formula & symmetry & case & method & surface energy [J/m2] \\
\hline
hafnium titanium zinc nitride (HfTiZnN) & Cmcm, no. 63 & (001) surface plane & r2SCAN & 1.88 \\